Simulation summary

PbHf2SiO8 [P2] was studied in PBE, where its ΔH$_f$ equals -2.53 eV/atom. RuWCN [Pmn2$_1$, orthorhombic] was studied in PET-MAD-S 1.6 (machine-learned potential), where its ΔH$_f$ equals 0.06 eV/atom. CoCuAl [I4mm] was studied in PET-OMat-S (machine-learned potential), where its ΔH$_f$ equals -0.21 eV/atom. CoFe [Imma, orthorhombic] (Imma symmetry before relaxation) was studied in PBE, where its ΔH$_f$ equals -0.04 eV/atom. Within PET-OMat-S (machine-learned potential), Ti$_2$CoCu [P4/mmm, tetragonal] is found to have a ΔH$_f$ of -0.22 eV/atom. Within PBE, Al$_4$PAs$_3$ [Pc, monoclinic] is found to have a ΔH$_f$ of -0.52 eV/atom. In$_3$GaP$_4$ [Pm, monoclinic] was studied in LDA, where its ΔH$_f$ equals -0.25 eV/atom. Within LDA, Co$_3$PtSi$_8$ [C2/m, monoclinic] (remark: doubtful: it includes the strain energy of another functional's geometry) is found to have a ΔH$_f$ of -0.59 eV/atom. In the lab, NbN (phase not stated) shows a formation enthalpy of -59 kcal/mol (298 K). NbN [P6$_3$mc, hexagonal] was studied in PBE, where its ΔH$_f$ equals -0.78 eV/atom. As measured, Sb2O4 (orthorhombic, Pna21) has a formation enthalpy of -214 kcal/mol (298 K). Within SevenNet-l3i5 (machine-learned potential), β-SbO$_2$ is found to have a ΔH$_f$ of -1.37 eV/atom. MnZnTe$_2$ [R3m, rhombohedral] was studied in PBE (remark: not the ground state; doubtful: it includes the strain energy of another functional's geometry), where its ΔH$_f$ equals -0.22 eV/atom. Within TPSS, ZrSi$_3$C$_2$Ge$_2$ [P3m1, trigonal] (remark: doubtful: it includes the strain energy of another functional's geometry) is found to have a ΔH$_f$ of 0.01 eV/atom. Ta$_3$NbN$_4$O$_4$ [Cm, monoclinic] was studied in r2SCAN, where its ΔH$_f$ equals -2.13 eV/atom. Sr$_2$Bi$_2$O$_5$ [P2$_1$/c, monoclinic] was studied in SCAN (remark: doubtful: it includes the strain energy of another functional's geometry), where its ΔH$_f$ equals -2.10 eV/atom. Within PW91, CdIBr [P4/nmm] (remark: doubtful: it includes the strain energy of another functional's geometry) is found to have a ΔH$_f$ of -0.49 eV/atom. RuB$_4$ [Pnnm, orthorhombic] was studied in revTPSS, where its ΔH$_f$ equals -0.02 eV/atom. Within SevenNet-l3i5 (machine-learned potential), GaYN$_2$ [Pmc2$_1$, orthorhombic] is found to have a ΔH$_f$ of -0.92 eV/atom. hexagonal Rb3Bi [P63/mmc] was studied in PBE, where its ΔH$_f$ equals -0.36 eV/atom. ScGa$_2$BAs$_4$ [Pm, monoclinic] was studied in PBE, where its ΔH$_f$ equals -0.18 eV/atom. Within PBE+U, Gd$_3$FeGaS$_7$ [P6$_3$, hexagonal] is found to have a ΔH$_f$ of -1.75 eV/atom. Within PBEsol, Fe$_3$PtCo [P4mm, tetragonal] (remark: doubtful) is found to have a ΔH$_f$ of -0.07 eV/atom. CdSnGe$_2$O$_4$ [Cm, monoclinic] was studied in r²SCAN+rVV10 (remark: doubtful: it includes the strain energy of another functional's geometry), where its ΔH$_f$ equals -1.19 eV/atom. Within PBE, SnPtS4 [P2/m] (remark: doubtful: it includes the strain energy of another functional's geometry) is found to have a ΔH$_f$ of -0.50 eV/atom. HfSnGe$_2$O$_8$ [I$\bar{4}$m2, tetragonal] was studied in LDA, where its ΔH$_f$ equals -2.44 eV/atom.